First-principles data

| Compound | Symmetry | Case | Method | Remark | Ionization potential [eV] |
|---|---|---|---|---|---|
| monoclinic Sb2STe2 | Pm | atomically thin sheet, 1L | LDA | doubtful | 5.54 |
| (100)-oriented tetragonal EuFCl surface | P4/nmm | t_film = 8.0 Å | HSE06 | - | 3.74 |
| (100)-oriented tetragonal Mg2CuInS4 surface | I-42m | t_film = 11.2 Å | r²SCAN | - | 5.15 |
| (001)-oriented tetragonal scheelite LuNbO4 surface | - | t_film = 8.1 Å | HISS | - | 9.14 |
| (110)-oriented monoclinic KTiPSe5 surface | C2/m | t_film = 13.5 Å | HSE06 | - | 6.15 |
| LiYF4 | I41/a | (101) surface, 9.3 Å film | r²SCAN | doubtful: the cell's symmetry or starting geometry may have kept it from a lower structure | 8.41 |
| (010)-oriented orthorhombic SrMgZn2F8 surface | Cmmm | t_film = 10.6 Å | HISS | - | 9.83 |
| (010)-oriented monoclinic YHOS surface | P21/m | t_film = 9.7 Å | LDA | - | 5.09 |